Computed values

Ag2CuAl (space group P3m1), (11-20) facet, 5.7 Å slab by PET-OMat-S (machine-learned potential) → surface energy 1.0 J/m2
ZrTa2 (space group I4/mmm), (100) facet, 6.7 Å slab by PET-MAD-S 1.6 (machine-learned potential) → surface energy 2.3 J/m2
LaB5C (space group P4mm), (110) facet, 11.8 Å slab by PBE → surface energy 2.0 J/m2
δ-Ni2Al3, (10-10) facet, 7.0 Å slab by PBE → surface energy 2.1 J/m2
hexagonal La2O3 (space group P-3m1), (11-20) facet, 3.9 Å slab by PBEsol → surface energy 0.9 J/m2
NbWCN (space group P3m1), (11-20) facet, 4.4 Å slab by LDA (remark: doubtful: it includes the strain energy of another functional's geometry) → surface energy 3.9 J/m2
ZnSnSb2 (space group I-42d), (110) facet, 4.4 Å slab by PBE+D3 (remark: doubtful: it includes the strain energy of another functional's geometry) → surface energy 0.6 J/m2
rock-salt NbC (space group Fm-3m), (110) facet, 14.3 Å slab by PBE → surface energy 3.0 J/m2; vs expt.: NbC (Fm-3m): mean surface energy = 2.35 J/m²
AuCu2 (space group P-3m1), (11-20) facet, 5.6 Å slab by PET-OMat-S (machine-learned potential) → surface energy 1.2 J/m2
PbSbO2Br (space group I4mm), (100) surface, 5.9 Å film by MACE-MPA-0 (machine-learned potential) → surface energy 0.4 J/m2
trigonal LiNbO3, (11-20) facet, 5.1 Å slab by optB86b-vdW (remark: doubtful: it includes the strain energy of another functional's geometry) → surface energy 1.1 J/m2
NiMn (space group R-3m), (10-10) facet, 7.7 Å slab by PBEsol (remark: doubtful) → surface energy 3.2 J/m2
Li2HfF6 (space group P-31m), (10-10) facet, 17.2 Å slab by PBE (remark: doubtful: it includes the strain energy of another functional's geometry) → surface energy 0.3 J/m2
LiPd (space group P-6m2), (11-20) facet, 6.9 Å slab by LDA (VWN) (remark: doubtful: it includes the strain energy of another functional's geometry) → surface energy 1.5 J/m2
Ni3Sn2Sb2 (space group C2/m), (001) facet, 5.1 Å slab by PBEsol → surface energy 0.8 J/m2
α-WSi2, (001) facet, 7.9 Å slab by PBEsol (remark: doubtful: it includes the strain energy of another functional's geometry) → surface energy 2.7 J/m2
α-quartz SiO2, (0001) facet, 9.1 Å slab by PBEsol → surface energy 2.4 J/m2; vs expt.: SiO2 (quartz, P3121): mean surface energy = 0.78 J/m² (powder)
SrFe2As2 (space group I4/mmm), (101) surface, 7.5 Å film by SevenNet-0 (machine-learned potential) → surface energy 0.9 J/m2
TiWRh2 (space group P4/mmm), (110) facet, 9.8 Å slab by PBE → surface energy 2.6 J/m2
CdZnS2 (space group P3m1), (11-20) facet, 5.9 Å slab by r2SCAN → surface energy 0.4 J/m2
PtAu (space group P4/mmm), (101) facet, 6.4 Å slab by PBE → surface energy 1.6 J/m2
PtCoO2 (space group R-3m), (11-20) facet, 7.0 Å slab by PET-OMat-S (machine-learned potential) → surface energy 1.3 J/m2
HfWO4 (space group P4/mmm), (101) facet, 8.6 Å slab by PBE (remark: doubtful: it includes the strain energy of another functional's geometry) → surface energy 1.0 J/m2
GaAl (space group Aem2), (100) facet, 13.7 Å slab by LDA → surface energy 0.9 J/m2